Simulation summary

bare Mo(110) surface, surface Mo atom (bonded to 10 Mo, and to N of the adsorbate; 0.1 Å above the adsorbate-free surface's top heavy atom) beside intact adsorbed BuNH2, coverage 0.89 × 10¹⁴ cm⁻² / r²SCAN+rVV10 / minimum bond distance r_min(Mo–Mo) 2.73 Å / maximum Mo–Mo bond length 3.17 Å / d(Mo–N_ads) 2.31 Å